Simulation summary

Compound, Symmetry, Functional, Result
lanthanum zinc antimonide (LaZnSb₂), P4/nmm, r2SCAN+rVV10, "ω_p (maximum over directions) 5.43 eV; plasma frequency anisotropy (ω_p,max − ω_p,min) 3.74 eV"
LiGa2Al2, Cmmm, r2SCAN, density 4.16 g/cm3; cohesive energy E_c 2.99 eV atom⁻¹; DOS(E_F) 0.336 per eV per atom
Tl2Mo2O7, P-1, r2SCAN+rVV10, calculated E_g 2.7 eV
cesium magnesium tantalum oxide (CsMgTaO₄), Pna2₁, r2SCAN, ε_∞ 2.61; min ω_opt(Γ) -11 cm-1; maximum phonon frequency ω_max at Γ (with NAC) 955 cm-1
potassium actinium zirconium oxide (KAcZr₂O₆), Cm, "at 0 K, r2SCAN", largest linear electro-optic coefficient at constant strain 8.81 pm/V; clamped Pockels figure of merit n³r maximised over direction 81.5 pm/V; maximum clamped n³r/ε (ε along the applied field) 2.48 pm/V
β-BaZr(PO₄)₂, -, r2SCAN+rVV10, formation energy from the elements -3.1 eV atom⁻¹
Pd5InP, P4/mmm, "PBEsol, harmonic", "softest optical mode frequency at q = 0 in GGA-PBEsol (negative if unstable) 82 cm-1; highest zone-centre vibrational frequency in PBEsol neglecting LO–TO splitting 336 cm-1; minimum phonon wavenumber over wave vectors that double the unit cell (DFT-PBEsol, negative when imaginary) 44 cm-1; GGA-PBEsol frequency of the leading phonon instability (negative, 0 if absent) 0 cm-1; highest phonon frequency calculated with PBEsol 344 cm-1; ⟨ω_ph⟩ from PBEsol 165 cm-1"
Sb₂O₂Te, Fmm2, r2SCAN, net magnetization 0.0 μB per atom
rubidium tantalum molybdenum oxide (RbTaMoO₆), P1, r2SCAN, ε_∞ 4.36; frequency of the lowest-lying optical mode 20 cm-1; maximum phonon frequency ω_max at Γ (with NAC) 962 cm-1; largest principal Born effective charge of Mo 10.53 e; largest principal refractive index 2.13
Rb₂NaBN₂, I4/mmm, HSE06, calculated E_g 1.3 eV
Hf-Mo-Re compound HfMoRe, Imma, r2SCAN, net magnetization 0.0 μB per atom
cesium titanium tungsten nitride (Cs₂TiWN₄), I4̄, HSE06, calculated smallest direct gap 2.51 eV; calculated E_g^SOC 2.46 eV